1. Zn2SiSe4 (No. 82): r2SCAN density ρ 4.84 g/cc, decomposition energy (negative if stable) 25 meV atom⁻¹, cohesive energy (E_coh) 3.22 eV atom⁻¹
2. CuMg2TaO5 (No. 157): r2SCAN density ρ 6.15 g/cc, cohesive energy (E_coh) 5.87 eV atom⁻¹
3. Ti2RhB2 (No. 55): r2SCAN density ρ 6.66 g/cc, decomposition energy (negative if stable) 34 meV atom⁻¹, cohesive energy (E_coh) 6.40 eV atom⁻¹, electronic DOS g(E_F) 0.46 per eV per atom
4. CsRbCl2 (No. 51): r2SCAN+rVV10 density ρ 3.77 g/cc, decomposition energy (negative if stable) 7 meV atom⁻¹, cohesive energy (E_coh) 3.36 eV atom⁻¹